DFT results

At the DD-r2SCAN level, Mg on Si's site next to interstitial F in α-quartz SiO2 in P3221 (in its lowest form at each charge) (remark: not checked against measurements) shows a relaxation volume (charge -2, Fermi level at the valence band top) of 23.0 Å³ and a relaxation volume (charge -2, Fermi level at the conduction band bottom) of -18.3 Å³. At the r2SCAN meta-GGA level, a Se-on-As substitution (Se_As) in zinc blende aluminum arsenide (q = +1) shows a Bader charge of Al (mean over 4 atoms 2.6 Å from the defect's centre) of 2.00 e and a Bader charge of As (mean over 12 atoms 4.0 Å from the defect's centre) of -1.99 e. At the r2SCAN-D4/SMD//B3LYP-D4 level, the aqueous cleavage of the Ge-Si bond of GeH2(SiH3)-SiH3 (a cluster model of SiGe) by HF2⁻ (no further explicit waters, etchant at 1 mol/L, an alternative to the lowest path found, associative path) (remark: this method missed its lab check; with so few waters the barrier may be far off; ωB97M-V's barriers for Ge and SiGe are far above those from measured etch rates) shows a Gibbs energy barrier at 25 °C (largest rise from the reactants or any minimum reached first) of 141.4 kJ/mol. At the PBEsol on r2SCAN+rVV10 geometries level, an orthorhombic (Pca2_1) Hf0.5Zr0.5O2(111) ferroelectric capacitor with Ru(0001) electrodes at zero bias (6 cation planes thick, ordered alloy, hcp Ru strained to fit the film, abrupt single-domain model, polarization counted from cubic fluorite, with Nb in place of the metal of the electrode's first plane at its top interface, at the top electrode) (remark: the same calculation in r2SCAN+rVV10 missed its lab check; includes any change in the interface's bonding) shows a change in the electron barrier on polarization switching (pointing away from the electrode minus toward it) of -0.23 eV. According to rev-vdW-DF2 on r2SCAN+rVV10 geometries, the reaction Si-O + NH3 → Si-NH2 + H-O of one molecule with one Si-O bond in a-ZrSiO4 (at one 1.64 Å bond between the attacked Si (bonded to 4 O) and the leaving O (bonded to 1 Si and 2 Zr, at 100° and 137° to the bond), selected for its low transition state) (remark: not checked against measurements; a learned potential made the glass; other bonds change too; the search is unsure in glasses with a metal) has an energy of the molecule beside the bond before it reacts (relative to the free gas and the empty glass) of -0.85 eV. At the HISS level, a Si vacancy with added 3 H near the interface of pseudomorphic Si0.5Ge0.5 on Si(001) (3.4 Å on the silicon side of interface no. 1) (remark: one site in one model; shallow levels aren't counted) shows a stable charge with the Fermi level at the VBM of Si0.5Ge0.5 of 0.00 e and a stable charge with the Fermi level at the CBM of Si0.5Ge0.5 of -1 e. According to rev-vdW-DF2, a single S-for-Si substitution 5.4 Å under the terminating Sc plane of ScSi(010) (lattice constants c < a < b) (remark: this method missed its lab check on pure metals; run without spin, though it may be magnetic) has a substitution energy (S taken from gaseous H2S minus H2, Si returned to solid Si) of -0.68 eV. According to r2SCAN meta-GGA, an O atom (neighbours Ga at 1.89 Å (which has 3 O), Zn at 1.99 Å (4 O), Zn at 2.04 Å (4 O), In at 2.25 Å (5 O); 2.82 Å from the defect) at an O vacancy holding one H (charge 0; as H on metal; the missing O was bonded to 1 In, 1 Ga and 2 Zn; nearest metals Ga at 2.0 Å, Zn at 2.2 Å, In at 2.3 Å, Zn at 2.4 Å and In at 3.5 Å) in amorphous InGaZnO4 (remark: a learned potential made the glass; it may ionize in a larger cell; this form is never the stable one in HSE06) has a net s spin on the atom (in its PAW sphere) of 0.015 electrons and a net p spin on the atom (in its PAW sphere) of 0.054 electrons. According to PBEsol (partly with r2SCAN force constants) + T-matrix, the Cr interstitial (Cr_i) in cubic gallium arsenide (charge state +1, 5 unpaired electrons) (remark: not checked against measurements; the defect's scattering is probably a little low; a charged defect's resonance can depend on the cell's size; leaves out scattering by the defect's spin or reorientation) has a lowest resonant phonon-scattering frequency (sharp or broad, from the scattering phase shifts) of 3.2 THz. At the ωB97M-V/SMD//B3LYP-D4 level, the aqueous cleavage of the Si-O bond of SiF-O at a corner of the cube Si8O12, whose other corners bear H (a cluster model of SiO2) by HF2⁻ (microsolvated by 3 extra waters, 1 mol/L etchant, associative route) (remark: this method missed its lab check) shows a Gibbs energy barrier at 25 °C (largest rise from the reactants or any minimum reached first) of 41.8 kJ/mol, a log10 of the Eyring rate per bond in s⁻¹ (25 °C, 1 mol/L of etchant) of 5.5 and a log10 of the second-order Eyring rate constant per bond in L mol⁻¹ s⁻¹ (25 °C, dilute limit) of 5.5. At the r2SCAN on HSE06 geometries level, a pair made of a Ta-on-Hf substitution and the N interstitial (Ta_Hf–N_i) in monoclinic hafnium oxide (charge +1, spin 1/2, about C1 symmetry, nucleus: O with 1 N at 1.34 Å, 1 Ta at 2.03 Å and 2 Hf at 2.53 to 2.73 Å, part of the defect, 1.34 Å from the atom with the most spin) (remark: this charge is never the stable one) shows a quadrupole coupling eQVzz/h of ¹⁷O of -8.76 MHz and a net spin on the atom (in its Voronoi cell) of 0.330 electrons. At the r2SCAN meta-GGA level, an O atom (bonded to 2 In, 1 Ga and 1 Zn; 2.91 Å from the defect) at interstitial H (charge -1; as a hydroxyl; nearest metals Zn at 2.3 Å, Zn at 2.4 Å, Ga at 2.6 Å, In at 2.6 Å and In at 3.0 Å) in amorphous mixed oxide of indium, gallium and zinc in the atomic proportions 1:3:2 (remark: not checked against measurements; a learned potential made the glass; metals trap two of the electrons, and in HSE06 such forms are almost never as stable as charge +1; without the cell's charged background, about 0.2 eV higher per unit of positive charge; with the core hole its sign may differ) shows an initial-state O 1s binding-energy shift (relative to its element's mean in the defect-free film) of -0.48 eV and an initial-state O 1s binding-energy shift (relative to the same atom without the defect) of -0.25 eV. At the rev-vdW-DF2 level, an ordered monolayer of the phosphonic acid C7H9O3P (R-PO(OH)2 → RPO3H* + ½ H2, R = benzyl) on bare (111)-oriented silver surface (remark: this kind of calculation missed its lab check) shows a packing density with the lowest energy per molecule (out of 3.47, 3.97 and 4.63) of 4.63 molecules/nm². At the r2SCAN meta-GGA level, a regular Si-O bond near the interface of SiO2 on Si(001) (0.7 Å into the amorphous SiO2 from interface 1, total charge 0, reaction: Si-O + NH3 → Si-NH2 + H-O) (remark: one path at one site in one model; the bonds that change differ from those named; not checked against measurements) shows an energy of the initial state relative to the neutral site alone and NH3 in the gas of -0.45 eV and an energy of the final state relative to the neutral site alone and NH3 in the gas of 1.25 eV. At the r2SCAN+rVV10 level, a free-standing (011) film of 8 cation layers cut from polar orthorhombic (Pca21) ZrO2 (polar axis c, at -3% biaxial strain, bare) (remark: not checked against measurements; it may have no barrier to the lower form; only metastable) shows an effective coordination number in cation layer 7 (counted from the polarization's positive face) of 6.3 and an effective coordination number in cation layer 8 (counted from the polarization's positive face) of 5.3. According to r2SCAN meta-GGA, Zn substituting for Cu at the Σ5 (310)[001] symmetric tilt grain boundary in fcc Cu (one Zn atom per 0.20 nm² of boundary, pulled along its normal at 0 K with the lateral lattice held, 40-site bicrystal 3.6 Å across at its narrowest with boundaries 12 Å apart, strain counted from the clean bicrystal's length) has a distance between the Cu-Zn neighbours that the load stretches most (at the highest stress) of 3.99 Å, a radius of the largest void, to the nearest nucleus (at the highest stress) of 2.2 Å and a largest lateral slip between neighbouring atoms (at the highest stress) of 0.2 Å. At the r2SCAN+rVV10 level, a SrTiO3–SrZrO3 perovskite superlattice with (110) orientation (layer thicknesses of 3 and 1 cation planes, no external stress, P21 phase, pseudocubic a ≤ b) (remark: not checked against measurements) shows a lattice constant a of 3.926 Å, a lattice constant b of 3.968 Å, a lattice constant c of 3.979 Å, a volume per formula unit of 61.99 Å³, a mean bond angle at the anions that join octahedra of 166.9 degrees and a largest deviation of a cell angle from 90° of 0.1 degrees. At the RPBE ΔSCF on r2SCAN+rVV10 geometries level, a C atom (bonded to H, O and 2 C; C-O 1.42 Å, C-C 1.52 Å) of intact adsorbed Hf(OiPr)4 on bare Ru(0001) (coverage 0.63 per nm²) (remark: not checked against measurements; a charge-transfer final state, so the main line may lie higher) shows a core-level C 1s binding-energy shift (relative to C bonded to H, O and 2 C in gaseous Hf(OiPr)4, after adding the adsorbate-free surface's work function) of -0.42 eV. At the LAK on r2SCAN geometries level, an O atom (bonded to 2 Ga and 2 Zn at 1.90 to 2.09 Å) in a-GaZnO (Ga:Zn = 2:1) (defect-free, melt-quenched sample 8) (remark: such values missed their lab check; a learned potential made the glass) shows a quadrupole coupling C_Q of ¹⁷O of -2.05 MHz. According to HSE06 hybrid DFT, Cl_Se adjacent to V_Se in the same Se plane, free-standing 2H-MoSe2 single layer (remark: not checked against measurements) has a binding energy (positive if they attract) (between neutral defects) of 0.61 eV. According to PBEsol on r2SCAN geometries, Hf diffusing by the vacancy mechanism in dimolybdenum carbide in Pbcn (on the Mo site, paired with a V_Mo, axes a < c < b) (remark: not checked against measurements) has a solute-vacancy binding energy (positive if they attract) of 0.04 eV. According to DFT (PBEsol), the K interstitial (K_i) in sinoite (disilicon dinitride oxide) (in the most stable geometry along its diffusion pathway) (remark: not checked against measurements) has a lowest principal value of the elastic dipole (positive if it expands the crystal) (charge +1, Fermi level at the valence band top) of 4.7 eV, a middle principal value of the elastic dipole (positive if it expands the crystal) (charge +1, Fermi level at the valence band top) of 5.3 eV and a highest principal value of the elastic dipole (positive if it expands the crystal) (charge +1, Fermi level at the valence band top) of 10.7 eV. According to collision-limit rate theory on PW6B95-D3(BJ)//ωB97X-D3(BJ), the gas-phase Hhfac-elimination reaction Ir(hfac)(CO)2 + CH3OH → Ir(CH3O)(CO)2 + Hhfac (Hhfac: hexafluoroacetylacetone (enol), hfac: hexafluoroacetylacetonate) (remark: the same calculation in ωB97M-V missed its lab check on rates; no saddle was found, and the real rate may be far lower) has a log10 of an upper bound on the rate constant in cm³ molecule⁻¹ s⁻¹ (100 °C, high-pressure limit) of -27.9, a log10 of an upper bound on the rate constant in cm³ molecule⁻¹ s⁻¹ (200 °C, high-pressure limit) of -23.5, a log10 of an upper bound on the rate constant in cm³ molecule⁻¹ s⁻¹ (300 °C, high-pressure limit) of -20.7 and a log10 of an upper bound on the rate constant in cm³ molecule⁻¹ s⁻¹ (400 °C, high-pressure limit) of -18.7. At the r2SCAN meta-GGA level, silicon carbide in F-43m (stretched equally in all directions within (111), thickness unconstrained) shows a strain energy (at 24% biaxial strain) of 1260.7 meV/atom and a strain energy (at 26% biaxial strain) of 1406.0 meV/atom.